DFT results

1. gas-phase dissociation BMe2(OMe) → BMe2 + OCH3: PBE0-D3(BJ)//ωB97X-D3(BJ) (remark: not checked against measurements) bond dissociation energy at 0 K 5.59 eV
2. gas-phase ion-pair formation e⁻ + SnMe3I → SnMe3⁺ + I⁻ + e⁻: r2SCAN-D4//ωB97X-D3(BJ) (remark: not checked against measurements) thermochemical threshold energy at 0 K 6.40 eV
3. Ge(110), with one H on each top Ge atom, etch step (*Ge)(*GeH)2GeH + HBr(g) → (*Ge)(*GeH)2GeBr + H2(g) (HBr replacing H), 1.36 nm² cell: RPBE//r2SCAN+rVV10 (remark: not checked against measurements; includes a rearrangement after desorption) desorption energy of the gaseous product -0.82 eV
4. a-MoO₃ with 4.1 OH/nm² (Mo native oxide model), reaction MoOCl4 → MoOCl3* + Cl*, surface cell area 1.46 nm²: rev-vdW-DF2//r2SCAN+rVV10 (remark: not checked against measurements; one patch of a glass that a learned potential made) reaction energy (from the separated reactants to the adsorbed products) -0.85 eV
5. ThCr2Si2-type SrPd2Sb2 [I4/mmm], r2SCAN structure: HSE06 + Boltzmann transport with a constant mean free path (remark: the same calculation in r2SCAN missed its lab check) ordinary weak-field Hall coefficient at 295 K (negative if electron-like) (field along a) 1.01 ×10⁻¹⁰ m³/C, ordinary weak-field Hall coefficient at 295 K (negative if electron-like) (field along c) -0.825 ×10⁻¹⁰ m³/C, ordinary weak-field Hall coefficient at 295 K (negative if electron-like) (averaged over directions) 0.400 ×10⁻¹⁰ m³/C
6. ZrO₂ in the polar orthorhombic (Pca2₁) phase with anion-site N (6.25%) and compensating vacancies on 3.12% of the O sites, fully relaxed Zr₃₂O₅₈N₄ supercell: r2SCAN+rVV10 (remark: not checked against measurements; the polar phase is strongly distorted; a more distorted form of the stress-free polar phase is lower) Hill bulk modulus 219 GPa, Hill shear modulus 97 GPa
7. w-CoO(0001) with a bridging OH density of 5.7 × 10¹⁴ cm⁻² (Co native oxide model), inhibitor layer of 3-hexyne (bound by hexyne + H* → C6H11*), surface cell area 1.40 nm²: optB88-vdW//r2SCAN+rVV10 (remark: r2SCAN+rVV10 missed its lab check on layers' densities and losses; this layer may not form; this method nearly closes the oxide's gap) saturation coverage (until sites run out or further molecules gain over 0.5 eV less than the first) 2.8 molecules per nm²
8. clean Cu(111) vs. SiOCH modelled as methylated a-SiO₂ with 2.8 Si-CH₃/nm² and 1.4 OH/nm², initial uptake of (2,4-dimethylpentadienyl)(ethylcyclopentadienyl)ruthenium after the inhibitor (dimethylamino)trimethylsilane (100 Pa; a layer with a one-molecule gap in each cell wherever it stays, which leaves SiOCH with none), P_prec = 10 Pa: transition-state theory on rev-vdW-DF2//r2SCAN+rVV10 (no better than guessing on published processes) (remark: this method missed its lab check on sticking probabilities; first steps on ideal surfaces, not a film's selectivity; one patch of a glass that a learned potential made; the limits are for a further step that takes 1 s or no time; the slab may have a lower form; this approach missed its lab check on selectivity; uptake on Cu(111) may be too high; uptake on SiOCH may be too low) lower limit of log10 of the uptake rate on Cu(111) over that on SiOCH (150 °C) 4.3, upper limit of log10 of the uptake rate on Cu(111) over that on SiOCH (150 °C) 5.8
9. CH₂C(O)CHCC/CoSi₂(111) (Si-terminated): rev-vdW-DF2 shortest bond from adsorbate C to surface Si 1.79 Å, shortest bond from adsorbate C to surface Co 2.02 Å, shortest bond from adsorbate O to surface Si 1.78 Å, shortest bond from adsorbate O to surface Co 2.04 Å, longest C-C bond length within the adsorbate 1.47 Å, longest C-H bond length within the adsorbate 1.10 Å
10. gaseous WF3Cl2, name: dichlorotrifluorotungsten: CCSD(T)//ωB97X-D3(BJ) (remark: not checked against measurements) vertical ionization energy 9.17 eV, adiabatic ionization energy 8.79 eV, vertical electron affinity 2.29 eV, adiabatic electron affinity 3.04 eV, anion vertical detachment energy 3.50 eV
11. AlCl₃/β-Ga₂O₃(010) (clean surface), not dissociated, surface concentration 0.73E14 cm-2: r2SCAN+rVV10 (remark: the surface is metastable, as it has a lower form; at best metastable, as a reacted form is lower in r2SCAN+rVV10) net Bader charge on the adsorbate 0.27 e, vacuum level shift on adsorption 0.54 eV
12. zinc blende Al₀.₆₇Sc₀.₃₃N doped with 2.08% La on the cation sites, cell and ions relaxed to zero stress, single Al₃₁Sc₁₆LaN₄₈ SQS cell: r2SCAN (remark: not checked against measurements) lattice constant a 4.562 Å
13. TaSi2 [P6222], Na migration by the interstitial mechanism: r2SCAN magnetic moment of Na (in the lowest state) 0.0 μB, relaxation volume (in the lowest state) 23.9 Å³, shortest Na-Si distance (in the lowest state) 2.31 Å, shortest Na-Ta distance (in the lowest state) 2.54 Å
14. amorphous Al2O3 with 7.2 OH per nm², reaction O-[C3H9Si]* + HfCl4 → O-HfCl3* + [C3H9Si]Cl at a full inhibitor layer of (dimethylamino)trimethylsilane (bound by SiMe3(NMe2) + H* → SiC3H9* + C2H7N; 2.7 per nm²), 1.11 nm² cell, gas at 10 Pa: transition-state theory on HSE06-D3(BJ)//r2SCAN+rVV10 (remark: not checked against measurements; one patch of a glass that a learned potential made; the slab has a lower form; with estimated vibrations) log10 of the rate constant of the reaction from the adsorbed state in s⁻¹ (250 °C) 0.3
15. perovskite BaTiO3 with 1 Zr for Ti in 8 formula units, stress-free, space group R3m, pseudocubic axes a ≤ b ≤ c: r2SCAN+rVV10 (remark: not checked against measurements) lattice constant a 4.033 Å, lattice constant b 4.033 Å, lattice constant c 4.033 Å, volume per formula unit 65.59 Å³, mean bond angle at the anions that join octahedra 172.6 degrees, largest deviation of a cell angle from 90° 0.1 degrees
16. tetragonal (P42/nmc) HfO2 with Mg on 6.25% of the cation sites and compensating vacancies on 3.12% of the O sites, clamped to the polar phase's (111) plane at +2% biaxial strain, in its own lowest orientation, one quasi-random Hf30Mg2O62 cell: r2SCAN+rVV10 (remark: the tetragonal cell is distorted, and is tetragonal only on average) mean Bader charge of Mg 1.77 e, mean Bader charge of Hf 2.73 e, mean Bader charge of O -1.38 e